compound; symmetry; system; functional; remark; surface energy γ [J/m^2]
SrSnO3; R-3c; (11-20) surface, 8.6 Å film; DFT (PBEsol); -; 1.2
In2IrBa; #160; (11-20) face, 7.0 Å film; DFT-LDA; doubtful: it includes the strain energy of another functional's geometry; 0.9
HfTiSi; P4/nmm; (101) surface, 9.9 Å film; r2SCAN meta-GGA; -; 2.7
Pd2InSb; P21/c; (010) surface, 9.4 Å film; DFT-LDA; doubtful: it includes the strain energy of another functional's geometry; 1.3
V2AlTiC4; #12; (010) face, 5.9 Å film; MACE-MPA-0 (machine-learned potential); -; 2.3
Y2C electride; -; (11-20) face, 5.3 Å film; DFT-LDA; -; 1.6
Hf6CN5; #12; (100) face, 20.3 Å film; DFT-LDA; doubtful: it includes the strain energy of another functional's geometry; 1.8
HfZnN2; #156; (11-20) face, 8.1 Å film; r2SCAN meta-GGA; -; 1.7